Computed values

| Crystal | System | Theory | Remark | Result |
|---|---|---|---|---|
| SiO2 on Si(110) | Si dangling bond (backed by three Si, a centre of the Pb family) (charge 0; spin moment 1 μB; 0.9 Å into the Si from the interface; nearest its centre are Si at 0.0 Å, Si at 2.3 Å and Si at 2.3 Å) in a stack | PBEsol on HSE06 geometries | atoms' shifts narrowly missed their lab check; one small model of the interface | change in initial-state Si 2p binding energy caused by the defect at one atom 3.8 Å from its centre 0.00 eV; mean defect-induced chemical shift of the oxygen 1s binding energy (initial state, 2 atoms at 3.8 Å from the defect centre) 0.00 eV |
| Si(001)–HfSiO4 interface | Si dangling bond (backed by three Si) (charge +1; 1.0 Å into the Si from the interface; nearest its centre are Si at 0.0 Å, Si at 2.3 Å and Si at 2.3 Å) in a stack | PBEsol on HSE06 geometries | atoms' shifts narrowly missed their lab check; one small model of the interface | change in initial-state Si 2p binding energy caused by the defect at one atom 0.0 Å from its centre 1.30 eV; defect-induced initial-state Si 2p binding-energy shift for one atom 2.3 Å from the defect center (lower-valued of 2 site types at that distance) 0.54 eV; defect-induced Si 2p core-level binding energy shift (initial-state approximation, single atom at 2.3 Å from the defect centre, higher-valued of 2 groups there) 0.62 eV; change in initial-state Si 2p binding energy caused by the defect at one atom 2.4 Å from its centre 0.38 eV; mean defect-induced chemical shift of the silicon 2p binding energy (initial state, 2 atoms at 3.1 Å from the defect centre) 0.53 eV; change in initial-state O 1s binding energy caused by the defect at one atom 3.3 Å from its centre 0.24 eV |